DFT results

Within r2SCAN, an O atom (bonded to 2 In, 1 Ga and 1 Zn; to 1 In, 1 Ga and 1 Zn without the defect; 2.86 Å from the defect) at an O vacancy holding two H (charge 0; as two H on metals; the missing O was bonded to 2 Ga and 1 Zn; nearest metals Ga at 1.7 Å, Ga at 1.9 Å, Zn at 3.4 Å, In at 3.9 Å and Ga at 4.1 Å) in low-density non-crystalline InGaZnO₄ (mass density 5.24 g/cm³) (remark: not checked against measurements; a learned potential made the glass; with the core hole its sign may differ) is found to have an initial-state O 1s binding-energy shift (relative to its element's mean in the defect-free film) of 0.40 eV and an initial-state O 1s binding-energy shift (relative to the same atom without the defect) of 0.25 eV.

An O atom (bonded to 4 In; 2.98 Å from the defect) at an O vacancy (charge 0; the missing O was bonded to 3 In; nearest metals In at 1.7 Å, In at 2.1 Å, In at 2.1 Å, In at 3.1 Å and In at 3.6 Å) in non-crystalline In–Ga–Zn oxide with [In]:[Ga]:[Zn] = 10:1:1 was studied in r2SCAN (remark: not checked against measurements; a learned potential made the glass; with the core hole its sign may differ), where its initial-state O 1s binding-energy shift (relative to its element's mean in the defect-free film) equals 0.13 eV and its initial-state O 1s binding-energy shift (relative to the same atom without the defect) equals 0.07 eV.

An O atom (bonded to 1 In and 2 Ga; 2.98 Å from the defect) at an O vacancy (charge 0; the missing O was bonded to 3 In and 1 Ga; nearest metals Ga at 1.8 Å, In at 1.8 Å, In at 2.2 Å, In at 2.5 Å and Ga at 3.3 Å) in amorphous In-Ga oxide (In:Ga = 1:1) was studied in r2SCAN (remark: not checked against measurements; a learned potential made the glass; with the core hole its sign may differ), where its initial-state O 1s binding-energy shift (relative to its element's mean in the defect-free film) equals -0.06 eV and its initial-state O 1s binding-energy shift (relative to the same atom without the defect) equals -0.04 eV.